First-principles data

## VNi4Zn [#12]
r²SCAN results
(ρλ)_max (worst transport axis): 14.8 ×10⁻¹⁶ Ω m²

## Sc2FeAuC [#123]
r²SCAN results
logarithmic volume derivative of the magnetic moment: 1.01
bulk modulus: 129 GPa

## GeSi15 [#2]
r²SCAN results
ratio of bulk modulus to shear modulus: 1.40
P-wave velocity V_P: 8.58 km/s
v_t: 5.19 km/s
v_m: 5.74 km/s
Debye temperature: 626 K
minimum phonon thermal conductivity: 1.4 W/(m·K)

## V4SiTe4S4 [#216]
r²SCAN results
electron effective mass: 1.60 m0

## SrIrSn5 [#123], Mössbauer signal from 119Sn nuclei
r²SCAN results
average isomer shift relative to CaSnO3 or SnO2: 2.35 mm/s

## Lu2Ti2O7 (lutetium titanate) [#4]
r2SCAN + spin-orbit coupling results
spin splitting of the valence band: 3 meV
α (VB spin splitting): 0.05 eV Å
energy separation of the spin-split conduction bands: 1 meV

## Ti8C5 [#166]
r²SCAN results
3d-projected electron count per Ti site in the occupied bands: 2.8
E_F-referenced center of mass of the occupied Ti 3d partial DOS: -2.26 eV
2p-projected electron count per C site in the occupied bands: 3.4
E_F-referenced center of mass of the occupied C 2p partial DOS: -3.33 eV

## Ba2Zn4AlGe3 [#115]
r²SCAN results
unsigned quadrupole coupling constant (QCC) of Al: 12.8 MHz
highest-frequency Al NQR line: 3.83 MHz

## Ca5ScAg6 [Cmmm]
r²SCAN results
(ρλ)_max (worst transport axis): 14.8 ×10⁻¹⁶ Ω m²

## SrLa2SnO6 [R-3]
r²SCAN results
G: 49.2 GPa
Young's modulus: 127 GPa
Poisson's ratio ν: 0.29
volumetric mass density: 6.16 g/cm³
bulk modulus: 95.5 GPa
A_U: 1.0

## YOF [Pnma]
r²SCAN results
G: 60.8 GPa
Young's modulus: 158 GPa
Poisson's ratio ν: 0.30
volumetric mass density: 5.00 g/cm³
bulk modulus: 129 GPa
A_U: 0.49
measured: YOF (phase not stated): density = 5.18 g/cm³

## EuNi2Si2N [I4/mmm]
r²SCAN results
unsigned quadrupole coupling constant (QCC) of N: 0.183 MHz
highest-frequency N NQR line: 0.139 MHz